| formula | space group | system | method | remark | result |
|---|---|---|---|---|---|
| Sr2MgIr4Ge3 | No. 115 | neutral interstitial helium (He(i)), supercell size: 30 atoms | r²SCAN | - | DOS within ~0.4 eV of EF 0.346 states/eV per atom |
| Co2FeSi | No. 225 | cobalt-site platinum (Pt(Co)), 1 in every 16 substituted | AM05 | - | DOS within ~0.4 eV of EF 1.169 states/eV per atom; spin polarization P close to the Fermi level -66.79 %; M_tot per cell 40.32 μB; largest on-site spin moment 2.670 μB |
| YNb2Ru3(110) surface | No. 123 | film 8.9 angstroms in thickness | r²SCAN | - | DOS within ~0.2 eV of EF 0.723 states/eV per atom |
| In5Al2SiSb6 | P1 | far pair | PET-OMat-S (machine-learned potential) | doubtful: the cells may differ in a second way, such as a distortion that only some of them made, so their differences needn't come from the stated change | pair association energy (negative favors association) 0.165 eV |
| Ca2MgZnN | No. 123 | - | PET-MAD-S 1.6 (machine-learned potential) | - | average volume per atom 20 Å3/atom |
| NpSi | Cmcm | (001) surface, 13.6 Å film | HSE | - | calculated band-gap energy 0.0 eV |
| W2PtAl3 | No. 166 | - | HSE | - | average volume per atom 15 Å3/atom |
| WMoNbC3 | No. 6 | - | SevenNet-l3i5 (machine-learned potential) | - | average volume per atom 11 Å3/atom |
| Sc4InSnC2 | P-6m2 | - | HSE | - | DOS within ~0.2 eV of EF 0.193 states/eV per atom |
| Ca2PdZn3Al4 | P-4m2 | - | r²SCAN | - | unit-cell edge length a 4.135 angstrom; lattice parameter c 11.13 angstrom |
| Ni6Zn8Ga(10-11) surface | No. 148 | film 11.1 angstroms in thickness | HSE | - | vacuum work function 4.2 eV |
| C14 Laves phase Na2Ba | - | neutral missing sodium atom (v(Na)) (site 1 of 2), 36-atom cell, Ba-rich growth conditions | r2SCAN+SOC | doubtful: it includes the strain energy of another functional's geometry | formation enthalpy 0.6 eV |